Computed values

LDA predicts that ZnMgSeS (Pna2_1) has an E_mix (ref. MgZnS2 and MgZnSe2, both Pna21) of 0.182 meV atom⁻¹.